At the PBEsol level, an isolated Ta adatom on Hf(0001) shows a nearest-neighbour distance to Hf at the preferred adsorption site of 2.63 angstrom, a vertical adatom height in the most favourable adsorption site, referenced to the clean surface's outermost atom of 1.90 angstrom and an adatom spin moment magnitude (Hirshfeld) at the preferred adsorption site of 1.17 Bohr magnetons.